Computed values

formula	space group	theory	bulk modulus [GPa]
Mg₂Ag₃Zn	R-3m, #166	MACE-MPA-0 (machine-learned potential)	69